First-principles data

RPBE run on Σ3 (112)[1-10] symmetric tilt grain-boundary diffusion of the substitutional Ge–vacancy pair, vacancy on Ru sites, in CsCl-type RuAl (remark: not checked against measurements; the defect's lowest form includes an antisite, and might come apart) finished: E_segr vs the same defect in bulk RuAl (<0 = bound) = -1.00 eV